First-principles data

At the HSE06 hybrid DFT level, rhombohedral BaSrSbI(11-20) in R3m (film 9.8 angstroms in thickness) shows a valence band maximum below the vacuum level of 3.82 eV.
At the HLE16 level, an atomically thin sheet of monoclinic MgMoF$_6$ in C2/m (2-layer-thick film) shows a valence band maximum below the vacuum level of 9.27 eV.